Computed values

Crystal & Symmetry & System & Method & Remark & Result \\
\hline
germanium & - & substitutional Y, q = -1, Y relaxed off-site, no electron–phonon scattering, defect density 1e20 cm⁻³, T = 300 K, relaxation time approximation & PBEsol (partly with r²SCAN force constants) + T-matrix and Boltzmann transport & the same calculation in r2SCAN missed its lab check on dopants that give free carriers; from a small supercell, whose images affect the defect strongly; the host's gap nearly or wholly closes in this functional; rough, as an atom is too loosely held to be harmonic; rough, as it relaxed to another structure than r2SCAN's; that move may be an artifact of one k-point; rough, as its distortion may be an artifact of one k-point & vibrational frequency below which modes carry 50% of the phonon heat flux 0.70 THz; phonon mean free path Λ corresponding to a normalized cumulative thermal conductivity of 50% 320 nm \\
AlBr$_{3}$_ad → AlBr$_{2}$_ad + Br_ad on Al-terminated γ-TiAl (110) & - & - & harmonic transition-state theory on RPBE//rev-vdW-DF2 & - & log10(k$_{1}$/s⁻¹), forward step, T = 200 °C 11.6; log10(k$_{1}$/s⁻¹), forward step, T = 300 °C 11.8; log10(k$_{1}$/s⁻¹), forward step, T = 400 °C 11.9; 300 °C reverse rate constant per site at unit coverages, log10(k/s⁻¹) 11.2; log10 of the reactive sticking probability at 300 °C 0.0 \\
Al$_{7}$BN$_{8}$ & Cm, No. 8 & Mg-for-B substitution, ordered alloy & r²SCAN with HSE06 band edges + a polaron self-interaction correction & such peaks were too low in GaN; this method missed its lab check on levels & PL peak position for radiative electron capture by the 0 charge state 3.67 eV \\
free-standing ZrO$_{2}$ slab (parent phase: tetragonal P42/nmc, orientation: (110), cation layers: 8) & - & Miller indices refer to a 3.6 × 3.6 × 5.2 Å cell, 2 O per 26 Å² cell on each surface replaced by 2 F each & one-shot HSE06 on r²SCAN+rVV10 orbitals and geometries & not checked against measurements; it may have no barrier to the lower form; only metastable; the k-mesh can miss a band edge & mean ionization potential (IP) of the top and bottom surfaces 8.70 eV; χ (mean of both faces) 2.99 eV; calculated energy band gap (counting any surface states) 5.71 eV \\
the gas-phase oxidative addition RhCl(PF3)2 + NH3 → RhH(NH2)Cl(PF3)2 & - & - & PW6B95-D3(BJ)//ωB97X-D3(BJ) & the same calculation in ωB97M-V missed its lab check on transition metals' reaction enthalpies & ΔH of reaction at 298 K 28.3 kJ/mol \\
beta-silicon nitride & - & Ge-for-Si substitution, q = -2, Ge relaxed off-site to a vacancy–interstitial-like geometry, no electron–phonon scattering, defect density 1e20 cm⁻³, isotropic average & HSE06 (partly with r²SCAN force constants) + T-matrix and Boltzmann transport & the same calculation in r2SCAN missed its lab check on dopants that give free carriers; the defect's scattering is probably a little low; may not be converged in the phonon mesh; this method makes the pure crystal's conductivity far too high & lattice thermal conductivity at 300 K with defect scattering from force-constant changes only 101 W m⁻¹ K⁻¹ \\
non-crystalline In–Ga–Zn oxide with [In]:[Ga]:[Zn] = 2:1:1 & - & O atom (neighbours Zn at 2.02 Å (which has 4 O), In at 2.08 Å (4 O), In at 2.11 Å (4 O), In at 2.25 Å (6 O); 2.39 Å from the defect) at an O vacancy (charge +1; the missing O was bonded to 3 In and 1 Zn; nearest metals In at 1.4 Å, In at 2.5 Å, In at 2.6 Å, Zn at 2.6 Å and Zn at 3.6 Å) & DFT-r2SCAN & not checked against measurements; a learned potential made the glass; it may ionize in a larger cell; this form is never the stable one in HSE06 & ¹⁷O a$_{iso}$ -93.0 MHz; smallest-magnitude principal value of the ¹⁷O hyperfine tensor -84.0 MHz; intermediate-magnitude principal component of the oxygen-17 hyperfine interaction -84.0 MHz; ¹⁷O HFC tensor principal value of greatest magnitude -112 MHz \\
short-circuited Mo(110)/Hf$_{0.5}$Zr$_{0.5}$O$_{2}$(001)/Mo(110) capacitor with a polar Pca2_1 film & - & 8 cation layers thick, ordered alloy, bcc Mo strained to match the film, abrupt interfaces, single domain, polarization relative to cubic fluorite, 1/2 extra O per outermost cation at the top interface, P pointing away from that interface & HSE06 band edges on the r²SCAN+rVV10 line-up & this method missed its lab check & n-type Schottky barrier with polarisation pointing away from the interface 1.84 eV; electron Schottky barrier height with polarization pointing toward the interface 1.81 eV; p-type SBH (polarization away from the interface) 3.92 eV; p-type SBH (polarization into the interface) 3.95 eV \\
wurtzite-type AlN with chromium substituted on 4.17% of the cation sites & - & stress-free, Al$_{46}$Cr$_{2}$N$_{48}$ SQS supercell, one configuration & r²SCAN+rVV10 & - & average Z*$_{Born}$(Al) for directions perpendicular to c 2.55 e; average Born effective charge of Al, ∥ c 2.70 e; average Z*$_{Born}$(Cr) for directions perpendicular to c 2.36 e; average Born effective charge of Cr, ∥ c 2.45 e; average Z*$_{Born}$(N) for directions perpendicular to c -2.54 e; average Born effective charge of N, ∥ c -2.69 e \\
clean (0001) facet of Ru & - & reaction Hf(NMe2)4 → C8H23HfN4* + H* (by C-H scission; Hf(NMe2)4 = tetrakis(dimethylamido)hafnium) at a full inhibitor layer of thiophene (bound by thiophene → C4H4S*; 2.5 per nm²), less one molecule per cell,, slab cell with a surface area of 1.57 nm² & optB88-vdW//r²SCAN+rVV10 & not checked against measurements & transition-state energy relative to the separated reactants -0.82 eV; activation energy from the adsorbed state 0.53 eV; change in transition-state energy due to the inhibitor (inhibited − uninhibited, most favorable site on each) 1.91 eV; energy of the adsorbed products relative to the separated reactants -1.63 eV \\
Pt(111) without adsorbates & - & one impact of a neutral 4 eV Xe atom, θ$_{i}$ = 45° from the normal, impact parameters b$_{1}$ = 0.94 Å and b$_{2}$ = 1.90 Å (both top-layer Pt), T$_{s}$ = 0 K, depth = 0 at the topmost host atom, negative above & r²SCAN molecular dynamics & the total energy wasn't well conserved; one trajectory, not a mean & ΔE$_{pot}$(t = 137.1 fs) 1.18 eV; ΔE$_{pot}$(t = 173.1 fs) 1.08 eV; ΔE$_{pot}$(t = 245.1 fs) 0.87 eV; ΔE$_{pot}$(t = 311.1 fs) 0.66 eV; ΔE$_{pot}$(t = 347.1 fs) 0.49 eV; ΔE$_{pot}$(t = 419.1 fs) 0.48 eV \\
zinc-blende GaSb & F-43m & C on Ga's site, with the pure elements as reservoirs & DFT-HSE06 & an unsure finite-size correction; not checked against measurements & defect formation energy of the -1 charge state for E$_{F}$ at the valence band edge 5.52 eV \\
bimolecular oxidative-addition reaction between Rh(CH$_{2}$CHCH$_{2}$)(CO)(g) and SiH$_{2}$Cl$_{2}$(g) producing RhH(CH$_{2}$CHCH$_{2}$)(SiHCl$_{2}$)(CO)(g) & - & - & PBE0-D3(BJ)//ωB97X-D3(BJ) & the same calculation in ωB97M-V missed its lab check on transition metals' reaction enthalpies; the bond is only partly broken in the product & ΔH of reaction at 298 K -157.4 kJ/mol \\
amorphous In-Ga-Zn oxide (In:Ga:Zn = 1:1:2) & - & O atom (neighbours Zn at 1.96 Å (which has 4 O), Zn at 2.07 Å (4 O), In at 2.08 Å (5 O), In at 2.15 Å (5 O); 2.89 Å from the defect) at interstitial H (charge -1; as H on metal; nearest metals Ga at 1.6 Å, Zn at 2.1 Å, Zn at 3.0 Å, In at 3.2 Å and Zn at 3.3 Å) & HSE06 on r²SCAN geometries & such values missed their lab check; a learned potential made the glass; usually not the lowest form at this charge; includes a lasting rearrangement of the glass & NQCC C_Q for ¹⁷O 2.77 MHz; EFG asymmetry parameter η 0.24 \\
the aqueous equilibrium [FeCl3(H2O)3]⁻ ⇌ [FeCl3(OH)]²⁻ + 2 H2O + H⁺ & - & - & ωB97M-V/SMD//B3LYP-D4 with 12 explicit outer waters & this method missed its lab check; the method's mean absolute error on like measurements is 1.6 log units & dissociation constant (pKa, 25 °C) 12.8; standard Gibbs free energy of reaction at 25 °C 73.0 kJ/mol \\
bare Ta(110) & - & HfCl4 adsorbed, 1.23 nm² cell & r²SCAN+rVV10 & - & Δμ$_{z}$ of the cell on adsorption, with z along the outward normal and positive meaning positive end outward 0.36 e Å; adsorption-induced change in work function, ΔW -0.55 eV; ΔE$_{ZPE}$ of adsorption 0.01 eV; ΔS$_{ads}$ (harmonic, 250 °C, 1 bar) -182 J/(mol K) \\
Pbcn HfO$_{2}$ (100) slab in vacuum (6 cation layers) & - & clean surfaces, biaxial strain ε = -1.5%, indices of the 4.9 × 5.7 × 5.2 Å bulk cell & r²SCAN+rVV10 & not checked against measurements & layer-resolved ECoN averaged over both slab faces, cation layer 1 from the surface 4.7; layer-resolved ECoN averaged over both slab faces, cation layer 2 from the surface 5.9; layer-resolved ECoN averaged over both slab faces, cation layer 3 from the surface 5.9 \\
gaseous GeCl3Br & - & name: bromotrichlorogermane & ωB97M-V without VV10//ωB97X-D3(BJ) & - & dipole moment 0.36 D \\
surface reaction CH$_{3}$N(C)CH$_{2}$CCH_ads → CH$_{3}$N(C)CH$_{2}$C_ads + CH_ads over Ni(111) & - & - & harmonic transition-state theory on RPBE//rev-vdW-DF2 & - & log10(k$_{1}$/s⁻¹), forward step, T = 200 °C 0.5; log10(k$_{1}$/s⁻¹), forward step, T = 300 °C 2.6; log10(k$_{1}$/s⁻¹), forward step, T = 400 °C 4.2; 300 °C reverse rate constant per site at unit coverages, log10(k/s⁻¹) 5.9 \\
β-ZrF$_{4}$ (100) surface & - & reaction Zr(OCH3)* + F* + Si(CH3)3(OCH3)(g) → Zr(OCH3)2* + SiF(CH3)3(g) at a top Zr atom (originally bonded to 6 F), A = 1.54 nm² per surface cell & RPBE//r²SCAN+rVV10 & not checked against measurements; a state may be metastable & reaction energy of the ligand's uptake -0.05 eV \\
the reaction SiI3CH3* → SiI2CH3* + I* on Mo(110) & - & - & optB88-vdW//rev-vdW-DF2 & the same calculation in rev-vdW-DF2 missed its lab check; it probably has a faster way to split; no saddle, as the path falls straight to the products; a reactant or product has no intact minimum; further bonds break past the saddle & E$_{max}$(proposed path) − E(gas-phase reactant) -1.26 eV \\
amorphous SiCN:H with a hydrogen content of 21 at.% (simulation cell Si$_{46}$N$_{32}$C$_{26}$H$_{28}$) & - & one N2 molecule, lowest-energy interstitial site of one cell, centre 2.57 Å from the nearest pristine host atom, shortest contact with the host N···H 2.60 Å & r²SCAN+rVV10 & not checked against measurements; the glass is a bond-switching model; for the intact gas, which may also react with the glass & solution energy (relative to the free gas, negative if bound) -0.29 eV; zero-point energy correction to the solution energy 0.02 eV \\
(010)-oriented β-Ga$_{2}$O$_{3}$ with a hydroxylated surface, 5.8 terminal and 5.8 bridge-bonded OH per nm² & - & reaction O-H* + MoO2Cl2 → O-MoO2Cl* + HCl (first ligand exchange), lateral cell area of 1.37 nm² & r²SCAN+rVV10 & this method missed its lab check on barriers; a higher saddle may lie on the way & activation barrier relative to the adsorbed state 0.92 eV; transition-state energy relative to the separated reactants -0.72 eV; activation energy of the reverse reaction starting from the adsorbed products 0.63 eV \\
BN & F-43m & C on B's site, charge 0, spin 1/2, about C3v symmetry, nucleus: B with 4 N at 1.55 to 1.60 Å, 2.56 Å from the atom with the most spin, mean of 6 alike & DFT-HSE06 & this charge is never the stable one; in a test radical the isotropic part was over 25% off the all-electron value & smallest-magnitude ¹¹B A-tensor principal component 2.98 MHz; principal ¹¹B hyperfine coupling constant with the second-largest absolute value 3.78 MHz; ¹¹B hyperfine tensor eigenvalue of largest magnitude 6.77 MHz; core contribution to A$_{iso}$(¹¹B) -0.87 MHz \\